## C-substituted Ge (Fd-3m, dopant site fraction 3.12%, dopant density 1.4×10²¹ cm⁻³), neutral dopants in a periodic supercell, undoped r2SCAN lattice parameters, without SOC, CBM taken at L
TASK on r2SCAN geometries results
remark: not checked against measurements
dopant-induced shift of the lowest CBM sublevel: -0.522 eV
spectral weight of the lowest level of the split conduction band edge: 22 %
ΔEC on doping, 2nd-lowest sublevel of the split edge: -0.093 eV
spectral weight of the second-lowest CBM-derived level: 67 %
doping-induced shift of the third-lowest sublevel of the split conduction band edge: 0.891 eV
spectral weight of the third-lowest level into which the conduction band edge splits: 8 %

## La3Pd4Si4 [Immm, no. 71], r2SCAN-relaxed structure, a < b < c
r2SCAN+SOC results
(ρ₀λ)_a, constant mean free path: 13.0 ×10⁻¹⁶ Ω m²
product of bulk resistivity and electron mean free path for current along b, with constant mean free path: 15.9 ×10⁻¹⁶ Ω m²
ρ₀λ product along c (constant mean free path approximation): 27.9 ×10⁻¹⁶ Ω m²
ratio λ/⟨σ⟩ of mean free path to direction-averaged conductivity (constant λ): 17.1 ×10⁻¹⁶ Ω m²

## a shorted capacitor of polar (Pca21) ZrO2 (111) between Pt(111) electrodes, 6 cation planes thick, fcc Pt strained to fit the film, abrupt single-domain model, polarization counted from cubic fluorite, at the interface that the polarization points away from
r2SCAN+rVV10 results
remark: not checked against measurements
N_contacts/A for O(film)–Pt(electrode): 6.6 per nm²
minimum O(film)–Pt(electrode) interatomic distance d_min: 2.01 Å
average length of interfacial contacts between O atoms of the film and Pt atoms of the electrode: 2.09 Å
N_contacts/A for Zr(film)–Pt(electrode): 21.9 per nm²
minimum Zr(film)–Pt(electrode) interatomic distance d_min: 3.07 Å
average length of interfacial contacts between Zr atoms of the film and Pt atoms of the electrode: 3.40 Å

## gaseous NSi2H6, name: disilylaminyl radical
r2SCAN-D4//ωB97X-D3(BJ) results
remark: this method's mean absolute error is over its lab check's limit
EA_ad: 2.85 eV